First-principles data

Li5PS4Cl2 (space group Amm2), +0.5% biaxial strain in the (001) plane | GLLB-SC | hole mass (harmonic mean over directions) 1.702 m_e
GeBi2S2Te2 (space group Cm), at 4 GPa | DFT-r2SCAN | lattice constant b 5.788 Å | lattice constant c 11.73 Å | density 6.871 g/cm³ | mean distance to the nearest neighbour 2.635 Å